Calculated properties

* GeSiO4 in Cmmm, neutral O vacancy (next to 2 Ge and 1 Si), 24-atom cell, from the pure elements: r²SCAN+rVV10 (remark: doubtful: it includes the strain energy of another functional's geometry) formation enthalpy 5.3 eV
* VNbO5 in #1: PET-MAD-S 1.6+D3(BJ) (machine-learned potential) cell volume per atom 13 A^3/atom
* BiSb5Te5Se in P3m1: PBE+D4 excess enthalpy over a mechanical mixture of P3m1 Bi6Te5Se and P3m1 Sb6Te5Se 13.56 meV per atom
* β-nickel hydride: BLYP mean magnitude of the group velocity on the Fermi surface 3.860 10⁵ m/s
* tetragonal tungsten disilicide, Mo(W), -1.2% biaxial strain in the (001) plane, 1/9 doping: rev-vdW-DF2 density of electronic states g(E) within roughly 0.4 eV on either side of the Fermi level 0.139 states/eV per atom
* ScCd3 in #194: r2SCAN meta-GGA heat of formation -0.2 eV atom⁻¹
* Ti4FeCo5Ga2 in Amm2: DFT (PBE) magnetization M 0.2 μB/atom
* In6PSb5 in #164, (10-10) face, 7.3 Å thick layer: DFT (PBEsol) density of electronic states g(E) within roughly 0.2 eV on either side of the Fermi level 0.356 states/eV per atom
* CoAuSi4 in #12, biaxially strained by -0.8% in the ordered crystal's own (10-10) plane: DFT (PBE) density of electronic states g(E) within roughly 0.4 eV on either side of the Fermi level 0.348 states/eV per atom
* Cd2HgS3 in #156: DFT (PBEsol) unit-cell edge length a 4.139 Å, cell parameter along the c axis 20.25 Å
* Hf2InN3 in #71: DFT (PBE) (remark: doubtful: it includes the strain energy of another functional's geometry) excess enthalpy over a mechanical mixture of Fm-3m HfN and Fm-3m InN 196.2 meV per atom
* ScAlN2 in #123, (110) face, 4.3 Å thick layer: DFT-LDA electron affinity 2.6 eV
* SnGe2SSe2 in #156, (11-20) face, 4.0 Å thick layer: DFT (PBEsol) ionization potential (IP) 4.9 eV
* RbAsF6 in R-3, (11-20) surface, 11.7 Å film: RPBE electron affinity 4.1 eV
* GeBi2Te4 in #119: DFT-LDA maximum zone-centre phonon frequency ω_max of the modelled cell 106.6 cm-1
* Sr2LaFeO6 in #148: DFT (PBE) unit-cell edge length a 5.950 Å, cell parameter along the c axis 13.93 Å